First-principles data

At the CCSD(T)//ωB97X-D3(BJ) level, gaseous V(OMe)3 (name: trimethoxovanadium) (remark: not checked against measurements; a large triples correction) shows a vertical ionization energy of 7.20 eV and an adiabatic ionization energy of 6.36 eV.

At the B2GP-PLYP-D3(BJ)//ωB97X-D3(BJ) level, gaseous CoF(iPr-amd) (name: (N,N'-diisopropylacetamidinato)fluorocobalt) (remark: not checked against measurements; not a one-electron transition, so may not be a spectrum's first strong band) shows a vertical ionization energy of 7.81 eV.

At the CCSD(T)//ωB97X-D3(BJ) level, gaseous GeF4(NH3) (name: amminetetrafluorogermanium) (remark: not checked against measurements) shows a vertical ionization energy of 13.51 eV, an adiabatic ionization energy (the cation is in loosely held pieces) of 10.39 eV, an adiabatic electron affinity (the anion is in loosely held pieces) of 0.84 eV and an anion vertical detachment energy (the anion is in loosely held pieces) of 3.93 eV.

At the ωB97M-V//ωB97X-D3(BJ) level, gaseous Ru(NH2)(hfac)(CO)2 (name: amidodicarbonyl(hexafluoroacetylacetonato)ruthenium) (remark: not checked against measurements) shows a vertical ionization energy of 8.62 eV, an adiabatic ionization energy of 7.93 eV, a vertical electron affinity of 1.26 eV and an adiabatic electron affinity of 2.02 eV.